Computed values

graphite (carbon) in #194 by AK13 -> calculated gap between filled and empty levels 0.000 eV